Formula	Symmetry	System	Functional	Result
tetragonal GeSi5	I-4m2	uniaxial strain ∥ [001]: -2.4%	rev-vdW-DF2	total energy per atom referenced to zero strain 4.279 meV per atom; applied uniaxial stress (σ > 0 for tension) -2.679 GPa
orthorhombic Cu2GeSSe2	Cmc21	under biaxial strain of -1.2% in the (010) plane	r2SCAN	lowest zone-center optical phonon frequency (negative if imaginary) 51.73 1/cm
rhombohedral Sr2PdCu	R3m	-	HSE06	calculated electronic band gap 0.00 eV
monoclinic Rb2KPdCl5F	Cm	-	r2SCAN	average F nearest-neighbor distance 2.004 Å; average Cl nearest-neighbor distance 2.435 Å